formula & space group & functional & remark & formation energy referenced to the Cmcm phases of FrAuSe and FrAuS [meV/atom] \\
\hline
ordered FrAuSe0.75S0.25 & #44 & hybrid DFT (HSE06) & doubtful: it includes the strain energy of another functional's geometry & 1.155 \\